We ran r2SCAN+SOC on the (101) surface of Ru2PtAl3 (P4/mmm) (5.7 Å film) (remark: doubtful: it includes the strain energy of another functional's geometry) and found that its surface formation energy is 2.58 J m-2.
We ran r2SCAN+rVV10 on a substitutional Pb impurity at the Bi site (Pb_Bi) (site 2 of 3) in Bi3SbSe3Te3 (Cm, No. 8) (1 in 9) and found that its substitution energy E_sub is 0.00 eV.
When a substitutional As impurity at the Ge site (As_Ge) in HfGeO4 (hafnium germanate) (I41/a, No. 88) (25% As) is calculated with SCAN+rVV10, the net spin magnetisation per cell is 1 μB and the largest atomic spin magnetic moment is 0.275 μB.
We ran SOGGA on the neutral vanadium self-interstitial in VKS2O8 (R-3, No. 148) (36-atom cell) and found that its calculated width of the largest electronic gap close to EF is 0.641 eV and its calculated E_gap (HOMO-LUMO) is 0.000 eV.